We ran r2SCAN on an O atom (bonded to 1 In, 1 Ga and 1 Zn at 1.88 to 2.04 Å) in amorphous indium gallium zinc oxide with an atomic ratio of In:Ga:Zn = 1:4:1 (undefected host, quenched structure no. 8) (remark: such values missed their lab check; a learned potential made the glass) and found that its electric quadrupole coupling constant C_Q of the O-17 nucleus is 5.25 MHz and its quadrupolar asymmetry is 0.80.